α-cristobalite SiO$_{2}$(101) surface with 4.9 single silanol groups per nm², band of the bend of CH bonded to two C and O (mixed with the umbrella of CH3 bonded to C; 2 modes per cell) at the reacting site after the step O-SiMe3* + AlMe2(OiPr) → O-AlMe(OiPr)* + SiMe4 (earlier: SiMe3(NMe2) binds at O-H and loses NMe2 as HNMe2), A$_{cell}$ = 1.6 nm² by rev-vdW-DF2 (remark: not checked against measurements; the product may have lower forms) -> infrared intensity (per cell, field normal to the surface) 9.1 km/mol